Pt4RhV in Cmc21, no. 36 / r2SCAN meta-GGA / Drude plasma frequency 3.85 eV / square root of the mean-square Fermi velocity 3.25 ×10⁵ m/s / resistivity–mean free path product (ρλ) 12.0 ×10⁻¹⁶ Ω m² / ħω_p,min 3.53 eV / maximum plasma energy ħω_p 4.15 eV / resistivity scaling figure of merit ρλ for the best axis 10.5 ×10⁻¹⁶ Ω m²
Cu2(SeO3)2·H2O in P21/c / r2SCAN+U (remark: Some of its fitted couplings may be false, so none of these values can be relied on) / T_ord (mean field) 16 K / Curie–Weiss temperature -3.4 K